Relaxed structures from a DFT study of Ru(CH3CH(CH2)CH3)Cl3 adsorbed on Al/Ru-terminated RuAl(110)

They can include metastable forms and reference structures, such as a clean host or a free molecule. Learned potentials proposed many of the starting structures, and made any amorphous part.

A slab (Al32C4Cl3H9Ru33), relaxed in rev-vdW-DF2 with the first 32 atoms held:
81
Lattice="10.3674 0 0 -3.4558 9.7744 0 0 0 25" pbc="T T F"
Ru 0.864 1.222 6
Al 3.456 1.222 6
Ru 6.048 1.222 6
Al 8.639 1.222 6
Al 0 3.665 6
Ru 2.592 3.665 6
Al 5.184 3.665 6
Ru 7.776 3.665 6
Ru -0.864 6.109 6
Al 1.728 6.109 6
Ru 4.32 6.109 6
Al 6.912 6.109 6
Al -1.728 8.553 6
Ru 0.864 8.553 6
Al 3.456 8.553 6
Ru 6.048 8.553 6
Al 0 0 8.116
Ru 2.592 0 8.116
Al 5.184 0 8.116
Ru 7.776 0 8.116
Ru -0.864 2.444 8.116
Al 1.728 2.444 8.116
Ru 4.32 2.444 8.116
Al 6.912 2.444 8.116
Al -1.728 4.887 8.116
Ru 0.864 4.887 8.116
Al 3.456 4.887 8.116
Ru 6.048 4.887 8.116
Ru -2.592 7.331 8.116
Al 0 7.331 8.116
Ru 2.592 7.331 8.116
Al 5.184 7.331 8.116
Ru 0.848 1.185 10.177
Ru 6.039 1.228 10.221
Ru 2.624 3.699 10.168
Al 5.196 3.658 10.234
Ru 7.791 3.662 10.221
Ru -0.852 6.092 10.229
Al 1.713 6.1 10.242
Ru 4.323 6.12 10.193
Al 6.918 6.109 10.193
Al -1.718 8.542 10.246
Ru 6.037 8.549 10.194
Ru 0.852 8.556 10.23
Al 3.448 8.564 10.221
Al 3.472 1.213 10.259
Al 8.64 1.23 10.254
Al 0.004 3.657 10.262
Al 1.752 2.45 12.019
Al 5.138 0.035 12.32
Ru 7.735 0.007 12.334
Al 6.912 2.475 12.298
Al -1.676 4.83 12.311
Al 3.478 4.94 12.291
Ru 6.073 4.945 12.285
Al -0.03 7.327 12.334
Ru 7.736 7.264 12.296
Ru 2.563 7.355 12.289
Al 5.139 7.362 12.322
Al 6.874 9.717 12.283
Ru 4.333 2.501 12.441
Ru -0.813 2.367 12.519
Ru 0.905 4.869 12.507
Ru -0.923 9.769 12.458
H 8.791 2.41 14.102
Ru 1.386 2.457 14.308
H 7.534 0.348 14.421
Cl 2.013 0.205 14.797
C -0.624 2.166 14.84
Cl 3.786 2.89 14.76
Cl 1.036 4.724 14.872
H 9.852 0.016 15.135
C 7.832 0.591 15.48
H -0.825 3.034 15.499
C 9.331 0.879 15.581
H 7.211 1.45 15.787
H 4.092 9.489 16.081
C 9.75 0.984 17.052
H 0.458 1.192 17.145
H 9.535 0.048 17.588
H 9.202 1.798 17.555

A slab (Al32C4Cl3H9Ru33), relaxed in rev-vdW-DF2 with the first 32 atoms held:
81
Lattice="10.3674 0 0 -3.4558 9.7744 0 0 0 25" pbc="T T F"
Ru 0.864 1.222 6
Al 3.456 1.222 6
Ru 6.048 1.222 6
Al 8.639 1.222 6
Al 0 3.665 6
Ru 2.592 3.665 6
Al 5.184 3.665 6
Ru 7.776 3.665 6
Ru -0.864 6.109 6
Al 1.728 6.109 6
Ru 4.32 6.109 6
Al 6.912 6.109 6
Al -1.728 8.553 6
Ru 0.864 8.553 6
Al 3.456 8.553 6
Ru 6.048 8.553 6
Al 0 0 8.116
Ru 2.592 0 8.116
Al 5.184 0 8.116
Ru 7.776 0 8.116
Ru -0.864 2.444 8.116
Al 1.728 2.444 8.116
Ru 4.32 2.444 8.116
Al 6.912 2.444 8.116
Al -1.728 4.887 8.116
Ru 0.864 4.887 8.116
Al 3.456 4.887 8.116
Ru 6.048 4.887 8.116
Ru -2.592 7.331 8.116
Al 0 7.331 8.116
Ru 2.592 7.331 8.116
Al 5.184 7.331 8.116
Ru 0.86 1.227 10.226
Al 3.455 1.235 10.193
Ru 6.049 1.212 10.192
Al 8.653 1.234 10.242
Ru 7.746 3.642 10.182
Ru 2.568 3.675 10.227
Al 5.167 3.671 10.247
Ru -0.843 6.144 10.173
Al 1.728 6.102 10.242
Ru 4.332 6.1 10.227
Al 3.458 8.541 10.212
Ru 6.051 8.548 10.223
Al -1.745 8.554 10.235
Ru 0.865 8.565 10.193
Al -0.011 3.661 10.258
Al 6.901 6.124 10.262
Al -1.73 4.905 12.039
Ru 2.636 0.038 12.281
Ru 4.277 2.385 12.3
Al 6.884 2.384 12.287
Al 1.671 2.47 12.313
Al 3.467 4.863 12.325
Ru 2.629 7.323 12.297
Al 5.229 7.294 12.334
Al 0.038 7.373 12.289
Al 1.769 9.747 12.324
Ru 4.334 9.736 12.289
Al -3.427 9.772 12.312
Ru 6.049 4.825 12.437
Ru -2.549 7.35 12.448
Ru 9.442 2.449 12.526
Ru 0.845 4.924 12.488
H 9.655 1.679 14.075
Ru -1.491 4.521 14.325
Cl 6.556 4.154 14.745
C 9.205 2.53 14.847
Cl 0.733 5.08 14.834
Cl -2.013 6.911 14.77
H 8.227 2.084 15.112
H 0.372 0.216 15.349
H 0.803 2.635 15.761
C -0.194 2.235 16.011
C -0.065 0.721 16.227
H 9.318 0.264 16.425
H 0.589 0.505 17.085
H -0.764 4.005 17.176
C -0.703 2.913 17.288
H 8.658 2.543 17.546
H -0.034 2.693 18.132

A slab (Al32C4Cl3H9Ru33), relaxed in rev-vdW-DF2 with the first 32 atoms held:
81
Lattice="10.3674 0 0 -3.4558 9.7744 0 0 0 25" pbc="T T F"
Ru 0.864 1.222 6
Al 3.456 1.222 6
Ru 6.048 1.222 6
Al 8.639 1.222 6
Al 0 3.665 6
Ru 2.592 3.665 6
Al 5.184 3.665 6
Ru 7.776 3.665 6
Ru -0.864 6.109 6
Al 1.728 6.109 6
Ru 4.32 6.109 6
Al 6.912 6.109 6
Al -1.728 8.553 6
Ru 0.864 8.553 6
Al 3.456 8.553 6
Ru 6.048 8.553 6
Al 0 0 8.116
Ru 2.592 0 8.116
Al 5.184 0 8.116
Ru 7.776 0 8.116
Ru -0.864 2.444 8.116
Al 1.728 2.444 8.116
Ru 4.32 2.444 8.116
Al 6.912 2.444 8.116
Al -1.728 4.887 8.116
Ru 0.864 4.887 8.116
Al 3.456 4.887 8.116
Ru 6.048 4.887 8.116
Ru -2.592 7.331 8.116
Al 0 7.331 8.116
Ru 2.592 7.331 8.116
Al 5.184 7.331 8.116
Ru 0.848 1.185 10.177
Ru 6.039 1.228 10.221
Ru 2.624 3.699 10.168
Al 5.196 3.658 10.234
Ru 7.79 3.663 10.222
Ru -0.852 6.092 10.229
Al 1.713 6.101 10.243
Ru 4.324 6.12 10.194
Al 6.919 6.111 10.193
Al -1.719 8.542 10.247
Ru 6.036 8.55 10.194
Ru 0.851 8.556 10.23
Al 3.447 8.564 10.221
Al 3.472 1.214 10.259
Al 8.64 1.23 10.254
Al 0.003 3.657 10.262
Al 1.752 2.45 12.02
Al 5.137 0.036 12.32
Ru 7.735 0.008 12.334
Al 6.911 2.476 12.298
Al -1.676 4.831 12.311
Al 3.478 4.941 12.291
Ru 6.073 4.945 12.284
Al -0.03 7.328 12.333
Ru 7.736 7.265 12.298
Ru 2.564 7.356 12.289
Al 5.139 7.363 12.322
Al 6.873 9.718 12.281
Ru 4.332 2.501 12.443
Ru -0.814 2.367 12.519
Ru 0.904 4.87 12.507
Ru -0.923 9.769 12.458
H 8.787 2.407 14.1
Ru 1.385 2.455 14.308
H 7.539 0.339 14.42
Cl 2.007 0.202 14.797
C -0.627 2.168 14.839
Cl 3.784 2.884 14.762
Cl 1.04 4.724 14.871
H 9.854 0.021 15.144
C 7.832 0.59 15.479
H -0.829 3.039 15.493
C 9.328 0.884 15.585
H 7.206 1.447 15.78
H 4.092 9.489 16.082
C 9.743 0.997 17.057
H 0.449 1.213 17.151
H 9.533 0.061 17.595
H 9.188 1.809 17.555

A slab (Al32C4Cl3H9Ru33), relaxed in rev-vdW-DF2 with the first 32 atoms held:
81
Lattice="10.3674 0 0 -3.4558 9.7744 0 0 0 25" pbc="T T F"
Ru 0.864 1.222 6
Al 3.456 1.222 6
Ru 6.048 1.222 6
Al 8.639 1.222 6
Al 0 3.665 6
Ru 2.592 3.665 6
Al 5.184 3.665 6
Ru 7.776 3.665 6
Ru -0.864 6.109 6
Al 1.728 6.109 6
Ru 4.32 6.109 6
Al 6.912 6.109 6
Al -1.728 8.553 6
Ru 0.864 8.553 6
Al 3.456 8.553 6
Ru 6.048 8.553 6
Al 0 0 8.116
Ru 2.592 0 8.116
Al 5.184 0 8.116
Ru 7.776 0 8.116
Ru -0.864 2.444 8.116
Al 1.728 2.444 8.116
Ru 4.32 2.444 8.116
Al 6.912 2.444 8.116
Al -1.728 4.887 8.116
Ru 0.864 4.887 8.116
Al 3.456 4.887 8.116
Ru 6.048 4.887 8.116
Ru -2.592 7.331 8.116
Al 0 7.331 8.116
Ru 2.592 7.331 8.116
Al 5.184 7.331 8.116
Ru 0.863 1.217 10.191
Al 3.451 1.226 10.221
Ru 6.052 1.219 10.198
Al 8.641 1.23 10.214
Al 0.021 3.656 10.25
Ru 2.597 3.67 10.213
Al 5.198 3.68 10.232
Ru 7.787 3.666 10.2
Ru -0.862 6.093 10.196
Ru 4.321 6.108 10.222
Al 3.445 8.528 10.221
Ru 6.044 8.548 10.209
Ru 0.868 8.568 10.187
Al 1.745 6.094 10.28
Al 6.914 6.126 10.255
Al -1.745 8.539 10.252
Al 0.037 7.325 12.139
Al 10.276 0.016 12.247
Al -1.677 4.868 12.243
Al 5.124 0.008 12.32
Ru 7.706 0.023 12.274
Al 1.762 2.412 12.268
Ru 4.343 2.437 12.292
Ru 9.499 2.411 12.35
Al 6.901 2.476 12.303
Al 3.476 4.884 12.319
Al 5.149 7.379 12.301
Ru 6.078 4.954 12.361
Ru 2.611 7.334 12.417
Ru -0.94 9.752 12.358
Ru 0.823 4.825 12.481
Ru -2.592 7.367 12.607
H 1.231 4.048 14.047
H -0.513 2.116 14.29
Ru -0.461 6.454 14.333
Cl 7.53 5.686 14.453
Cl -1.596 8.705 14.492
H 8.469 3.293 14.696
Cl 1.622 7.562 14.682
C 0.607 4.734 14.824
C 9.335 2.746 15.087
H 1.465 5.173 15.365
H 1.659 2.251 15.584
C -0.005 3.659 15.739
H 8.955 1.983 15.783
C 1.119 2.816 16.365
H -0.52 4.206 16.555
H 1.849 3.447 16.891
H 0.712 2.087 17.081
